First-principles data

With r2SCAN, we obtain for rhombohedral Zr₆In₄C₃H₂ (R3m, No. 160) an atomic volume of 17 Å^3/atom.
With r2SCAN (on a learned potential's structures, which DFT didn't relax again where its forces were small, with any size correction from that potential's own relaxations), we obtain for CaLaSnSbO7 (Imma) (ion: O, by: vacancy, directions: 1) (remark: here with no correction for the supercell's size) a V_O hopping barrier E_mig for the easiest percolating pathway of 1.36 eV.